r²SCAN+rVV10 gives the band of the bend of SiH bonded to Ge and two Si (mixed with the bend of SiH bonded to three Si; 2 modes per cell) at the reacting site after the step SiH2Cl2(g) → SiHCl2* + H* (at two bonded surface atoms (bare Ge and bare Ge)) on H-terminated Si(110) (apart from the reaction site) (1.3 nm² cell) (remark: the product may have lower forms) a harmonic wavenumber of the lowest mode in the band of 627 cm⁻¹ and a max. harmonic freq. in the band of 638 cm⁻¹.
r²SCAN+rVV10 predicts that the band of the twist of GeH2 bonded to two Ge (mixed with the wag of GeH2 bonded to two Ge; 2 modes per cell) at the reacting site before the step H* + H* → H2(g) (with both atoms from the first of two neighbouring top atoms that aren't dimerised (GeH-H and GeH-H); each site atom also has an outer H) on Ge(001)(2×1)-H (2.6 nm² cell) has a harmonic wavenumber of the lowest mode in the band of 556 cm⁻¹ and a max. harmonic freq. in the band of 561 cm⁻¹.
r²SCAN+rVV10 predicts that the band of the bend of OH bonded to two Al (the lower in wavenumber of 2 such; 2 modes per cell) at the reacting site before the step O-H* + SiH2Cl2 → O-SiH2Cl* + HCl on surface-hydroxylated α-Al2O3(0001) with bridge-bonded OH at an areal density of 15.3 nm⁻² (1.4 nm² cell) (remark: such values missed their lab check in r2SCAN+rVV10; less sure, as it couples to atoms that were held) has a harmonic wavenumber of the lowest mode in the band of 777 cm⁻¹ and a max. harmonic freq. in the band of 809 cm⁻¹.
r²SCAN+rVV10 gives the band of the Si-O stretch of OH bonded to Si (mixed with the motion of the slab's own bonds; bend of OH bonded to Si; the higher in wavenumber of 2 such; 2 modes per cell) at the reacting site before the step O-H* + O-SiMe2(NMe2)* → (O)2SiMe2* + HNMe2 (earlier: SiMe2(NMe2)2 binds at O-H and loses NMe2 as HNMe2) on a-SiO2 (4.1 OH/nm²) (1.5 nm² cell) (remark: such values missed their lab check in r2SCAN+rVV10; one small patch, and a learned potential made the glass) a harmonic wavenumber of the lowest mode in the band of 981 cm⁻¹ and a max. harmonic freq. in the band of 999 cm⁻¹.
r²SCAN+rVV10 predicts that the band of the rock of CH3 bonded to Si (2 modes per cell) at the reacting site after the step N-H* + SiMe2(NMe2)2 → N-SiMe(NMe2)2* + CH4 on (0001) face of beta-Si3N4 carrying 6.0 NH2 sites and 6.0 NH sites per nm² (1.5 nm² cell) (remark: such values missed their lab check in r2SCAN+rVV10; the product may have lower forms) has a harmonic wavenumber of the lowest mode in the band of 792 cm⁻¹, a max. harmonic freq. in the band of 815 cm⁻¹, an ω_harm for an E-field along the surface normal of 793 cm⁻¹ and a harmonic IR band position for light polarized parallel to the surface of 812 cm⁻¹.
r²SCAN+rVV10 predicts that the band of the N-H stretch of weakly hydrogen-bonded NH bonded to three Ga (6 modes per cell) on GaN(10-10) with 1 ML OH atop surface Ga and 1 ML H atop surface N (one per site) (1.0 nm² cell) has a harmonic wavenumber of the lowest mode in the band of 3343 cm⁻¹ and a max. harmonic freq. in the band of 3347 cm⁻¹.
r²SCAN+rVV10 gives the band of the symmetric C-H stretch of CH3 bonded to N (4 modes per cell) at the reacting site after the step Hf(NMe2)4 → Hf(NMe2)3* + NMe2* on bare Ru(0001) (1.0 nm² cell) (remark: such values missed their lab check in r2SCAN+rVV10; the product may have lower forms) a harmonic wavenumber of the lowest mode in the band of 2879 cm⁻¹ and a max. harmonic freq. in the band of 2916 cm⁻¹.
r²SCAN+rVV10 gives the band of the symmetric N-H stretch of weakly hydrogen-bonded NH2 bonded to Al (3 modes per cell) at the reacting site after the step N-H* + HfCl4 → N-HfCl3* + HCl on AlN(10-10) with 1 ML NH2 atop surface Al and 1 ML H atop surface N (one per site) (0.9 nm² cell) (remark: noisy force constants; the product may have lower forms) a harmonic wavenumber of the lowest mode in the band of 3468 cm⁻¹ and a max. harmonic freq. in the band of 3480 cm⁻¹.
r²SCAN+rVV10 gives the band of the bend of OH bonded to two Hf (mixed with the wag of OH2 bonded to Hf; bend of OH bonded to Hf; the lower in wavenumber of 2 such; 5 modes per cell) on hydroxylated monoclinic HfO2(-111), with 2.3 terminal OH, 2.3 bridging OH and 2.3 H2O per nm² (1.3 nm² cell) (remark: such values missed their lab check in r2SCAN+rVV10) a harmonic wavenumber of the lowest mode in the band of 730 cm⁻¹ and a max. harmonic freq. in the band of 762 cm⁻¹.
r²SCAN+rVV10 gives the band of the antisymmetric C-H stretch of CH3 bonded to C (2 modes per cell) at the reacting site after the step EtSH → SEt* + H* (EtSH dissociates at a bond to H) on bare molybdenum (110) substrate (1.1 nm² cell) (remark: such values missed their lab check in r2SCAN+rVV10; the product may have lower forms) a harmonic wavenumber of the lowest mode in the band of 3088 cm⁻¹ and a max. harmonic freq. in the band of 3093 cm⁻¹.
r²SCAN+rVV10 gives the band of the skeletal bend at Zr bonded to seven O (mixed with the skeletal bend at Mo bonded to Cl and four O; 3 modes per cell) at the reacting site after the step O-H* + MoO2Cl2 → O-MoO2Cl* + HCl on hydroxyl-covered monoclinic ZrO2(-111) with 4.5 bridged OH groups per nm² (1.3 nm² cell) (remark: such values missed their lab check in r2SCAN+rVV10; the product may have lower forms; less sure, as it couples to atoms that were held) a harmonic wavenumber of the lowest mode in the band of 474 cm⁻¹, a max. harmonic freq. in the band of 526 cm⁻¹, an ω_harm for an E-field along the surface normal of 489 cm⁻¹ and a harmonic IR band position for light polarized parallel to the surface of 506 cm⁻¹.
r²SCAN+rVV10 gives the band of the symmetric C-H stretch of CH3 bonded to Si (3 modes per cell) at the reacting site after the step O-H* + SiMe3(NMe2) → O-SiMe3* + HNMe2 on hydroxylated MgO(111), with 13.1 bridging OH per nm² (0.9 nm² cell) (remark: such values missed their lab check in r2SCAN+rVV10; the product may have lower forms) a harmonic wavenumber of the lowest mode in the band of 2992 cm⁻¹ and a max. harmonic freq. in the band of 2996 cm⁻¹.